Calculations on B_C–H_i in 4H-silicon carbide in P63mc (most favourable atomic arrangement for each defect charge) with hybrid DFT (HSE06) (remark: the pair may not be bound; not checked against measurements) yield a relaxation volume for q = -2, EF at the VBM of 8.3 Å^3, a defect relaxation volume in charge state -2 at EF = E_CBM of 7.6 Å^3, a dΔE_f/dε for (001) in-plane biaxial strain (positive in tension), q = -2, εF = 0 at the VBM of -119 meV/%, a dE_f/dε for uniaxial stress ∥ [100] (ε > 0 in tension, q = -2, EF = E_VBM, min. over orientations) of -54 meV/% and a maximum strain derivative of the defect formation energy over orientations, uniaxial tension along [100], charge state -2, Fermi level at the VBM of -33 meV/%.

With transition-state theory on optB88-vdW//r2SCAN+rVV10, we obtain for the reaction C6H11* + H2 → C6H12 + H* at a full inhibitor layer of 3-hexyne (bound by hexyne + H* → C6H11*; 2.8 per nm²) on Cu2O(100) with 5.6×10¹⁴ cm⁻² bridging OH (copper native oxide model) (in-plane cell area 1.43 nm², pressure of the gas 10 Pa) (remark: r2SCAN+rVV10 missed its lab check on layers' densities and losses; a spin crossing wasn't calculated; with estimated vibrations) a log10 of the site-normalized net reaction rate in s⁻¹ at 150 °C, with competing channels neglected of -20.1, a log10 of the site-normalized net reaction rate in s⁻¹ at 250 °C, with competing channels neglected of -15.5, a log10 of the site-normalized net reaction rate in s⁻¹ at 350 °C, with competing channels neglected of -12.4 and a log10 of the site-normalized net reaction rate in s⁻¹ at 450 °C, with competing channels neglected of -10.1.

Calculations on an unsupported (001) nanosheet of 6 cation layers taken from the Pbcn polymorph of SnO2 (isostructural with α-PbO2) (4.7 x 5.7 x 5.2 Å reference cell for hkl, uncovered surfaces) with one-shot HSE06 on r2SCAN+rVV10 orbitals and geometries (remark: not checked against measurements; the k-mesh can miss a band edge) yield a VBM depth below the mean vacuum level of the two faces of 8.43 eV.

Calculations on the reaction Cl* + H2 → H* + HCl on Cu(100), with half a layer of Cl in fourfold hollows (c(2×2)) (in-plane cell area 1.01 nm², pressure of the gas 10 Pa) with transition-state theory on rev-vdW-DF2//r2SCAN+rVV10 (remark: r2SCAN+rVV10 missed its lab check on barriers) yield an Arrhenius activation energy for reaction from the adsorbed state (250 °C) of 1.27 eV, a log10 of the rate constant from the adsorbed state in s⁻¹ at 250 °C of -3.2, a log10 of the back-reaction rate constant in s⁻¹ at 250 °C of 4.9 and a log10 γ (γ = reaction probability per collision) at 250 °C of -15.2.

With r2SCAN+rVV10, we obtain for F2 adsorbed on hydroxylated monoclinic ZrO2(-111), with 4.5 bridging OH per nm² (coverage 0.75 per nm², reacted: split into 2 × F (on Zr), 1 F-F bond opened) (remark: not checked against measurements) an adsorption energy of the reacted state relative to the gas-phase molecule (negative if exothermic) of -4.43 eV.

With r2SCAN+rVV10, we obtain for Mo_3/CH3–Si(111) (one CH3 on each top-layer Si atom) (most stable configuration found, no reaction with the surface) (remark: this method missed its lab check; rests on an intact structure that is metastable against reacting with the surface) a per-atom energy with the bulk metal as zero of 4.36 eV and an E_bind per atom, free-atom reference (positive = stable) of 1.63 eV.

With ωB97X-D3(BJ), we obtain for gaseous SbCl4⁻ (singlet, anion of: antimony tetrachloride) a center-to-ligand d_min(Sb–Cl) of 2.356 Å, a longest centre–ligand distance r_max(Sb–Cl) of 2.549 Å, a Cl-Sb-Cl bond angle (min.) of 89 degrees and a widest Cl–Sb–Cl angle of 177 degrees.

Calculations on MgRu2Sc3 in P4/mmm (orientation-averaged, single crystal, diffuse surface scattering (p = 0)) with r2SCAN + SOC + a Boltzmann size-effect model (remark: not checked against measurements; its bulk resistivity comes from a calculation that missed its lab check) yield a ρ_film (5 nm, 295 K) of 25.6 μΩ cm, a ρ_film (10 nm, 295 K) of 19.0 μΩ cm, a ρ_film (20 nm, 295 K) of 15.5 μΩ cm and a ρ_film (50 nm, 295 K) of 13.5 μΩ cm.